Computed values

CrO₈Pa₂Sr (Cmmm, no. 65) was studied in r2SCAN, where its a-axis hole mass mh,a equals 4.0 m₀, its mh* along c equals 19 m₀ and its effective mass of holes in the b direction equals 29 m₀.
Within r2SCAN+rVV10, Sr2CeThAs4 (P2/m) is found to have an elastic constant C11 of 118 GPa, an elastic constant C12 of 33.3 GPa, an elastic constant C13 of 42.8 GPa, an elastic constant C22 of 119 GPa, an elastic constant C23 of 42.6 GPa and an elastic constant C33 of 97.6 GPa.